DFT results

[r2SCAN] Ga₂BaGeTe₅ (P1̄): V/N = 36.8 A^3/atom
[r²SCAN+rVV10] V2Au3P3 (Pmmn): V/N = 15.2 A^3/atom
[r²SCAN+rVV10] W₂TiCoS₆ (Pbcm): V/N = 16.3 A^3/atom
[r2SCAN] IrSc₂ (I4/mcm): V/N = 20.1 A^3/atom